Computed values

NiAs-type BaO (P63/mmc), Lu substituting for Ba, 1 in 18
functional: HSE06 hybrid DFT
remark: doubtful
total spin moment ms of the cell: 1 Bohr magnetons